Computed values

| Compound | Symmetry | Functional | Result |
|---|---|---|---|
| BaHf(PO4)2 | C2/m, no. 12 | r²SCAN | heat of formation -3.10 eV per atom |
| α-ZrNCl | Pmmn | r2SCAN+D4 | calculated density 3.90 g cm⁻³; energy above the convex hull of competing phases 50 meV/atom |